Calculated properties

Ga2Al5P4Sb3 (R3m, No. 160) / DFT-PBEsol / B_0 67 GPa
BaPd2 (P6/mmm) / DFT-PBEsol / B_0 64 GPa